* clean AlAs(110), reaction Ga(C2H5)3(g) → Ga(C2H5)2* + C2H5* (dissociative adsorption; Ga(C2H5)2 goes to the As atom and C2H5 to the Al atom) at two bonded surface atoms (bare Al and bare As), 1.36 nm² cell: r2SCAN+rVV10 Bader charge of the reacting As atom at the transition state -1.90 e, Bader charge of the reacting Al atom at the transition state 2.17 e, Bader charge of the reacting Ga atom at the transition state 1.18 e, Bader charge of the reacting C atom at the transition state -0.75 e
* clean (110) face of InAs, reaction Te(C2H5)2(g) → TeC2H5* + C2H5* (dissociative adsorption; TeC2H5 goes to the In atom and C2H5 to the As atom) at two bonded surface atoms (bare In and bare As), surface cell area 1.57 nm²: r2SCAN+rVV10 Bader charge of the reacting As atom at the transition state -0.67 e, Bader charge of the reacting In atom at the transition state 0.77 e, Bader charge of the reacting Te atom at the transition state 0.01 e, Bader charge of the reacting C atom at the transition state -0.09 e